Calculated properties

r2SCAN predicts that neutral Va_{S} in Cu2CdSnTe2S2 [Fmm2, no. 42] (S-rich) has a ΔEf of 1.75 eV.
r2SCAN predicts that neutral Va_{Pd} in La3Pd2Al9 [Immm, no. 71] (Pd-rich) has a ΔEf of 2.60 eV.
r2SCANh predicts that a neutral O vacancy in Sm3AuO6 [P-1] (O-rich) has a ΔEf of 2.52 eV.
r2SCAN+rVV10 predicts that neutral Va_{S} in CdIn4As4S [R3m, no. 160] (S-rich) has a ΔEf of 2.83 eV.
r2SCAN gives neutral Va_{Ga} in CuPt-ordered Ga0.5Al0.5As (Ga-rich) a ΔEf of 4.09 eV.
r2SCAN predicts that neutral Va_{Zn} in Ba2ZnAs2 [Ibam, no. 72] (Zn-rich) has a ΔEf of 1.53 eV.
r2SCAN gives neutral Va_{O} in Zn2SiO4-III [Pnma, no. 62] (O-rich) a ΔEf of 5.17 eV.
r2SCAN gives neutral Va_{Al} in V3AlC2 [P63/mmc, no. 194] (Al-rich) a ΔEf of 2.64 eV.